- NH<sub>3</sub>* → NH<sub>2</sub>* + H* on the Al-terminated Al<sub>3</sub>Ti(110) surface: r2SCAN+rVV10//rev-vdW-DF2 (remark: not checked against measurements) Δ<sub>r</sub>E for separately adsorbed species -0.41 eV
- amorphous SiO<sub>2</sub> film surface with an areal OH density of 4.1/nm², reaction O-H* + Si(nBu)(OH)3 → O-Si(nBu)(OH)2* + H2O (Si(nBu)(OH)3 = butyltrihydroxysilane), 1.45 nm² supercell: rev-vdW-DF2//r2SCAN+rVV10 (remark: not checked against measurements; one patch of a glass that a learned potential made; the slab has a lower form) energy of the adsorbed products relative to the separated reactants -1.39 eV, ΔE<sub>r</sub> for non-interacting reactants going to non-interacting products -0.80 eV, reaction energy including product desorption, relative to the separated reactants, with the surface annealed -0.98 eV, desorption energy E<sub>des</sub> of the gas-phase product 0.59 eV